DFT results

[transition-state theory on HSE06-D3(BJ)//r²SCAN+rVV10 (no better than guessing on published processes)] Si(100)-(2×1), with one NH2 and one H on each dimer, and every NH2 on the same side of the row versus amorphous SiO2 with 4.1 OH per nm², initial uptake of RuO4 with no inhibitor, P_prec = 10 Pa (remark: r2SCAN+rVV10 missed its lab check on sticking probabilities; first steps on ideal surfaces, not a film's selectivity; one patch of a glass that a learned potential made; the limits are for a further step that takes 1 s or no time; the slab has a lower form; this approach missed its lab check on selectivity): decimal logarithm of the nitrided Si over SiO2 uptake rate ratio, lower bound, at 150 °C = 13.3, decimal logarithm of the nitrided Si over SiO2 uptake rate ratio, lower bound, at 250 °C = 11.6, decimal logarithm of the nitrided Si over SiO2 uptake rate ratio, lower bound, at 350 °C = 10.3, upper limit on the log10 ratio of the uptake rate on nitrided Si to that on SiO2 at 150 °C = 25.0, upper limit on the log10 ratio of the uptake rate on nitrided Si to that on SiO2 at 250 °C = 23.3, upper limit on the log10 ratio of the uptake rate on nitrided Si to that on SiO2 at 350 °C = 22.1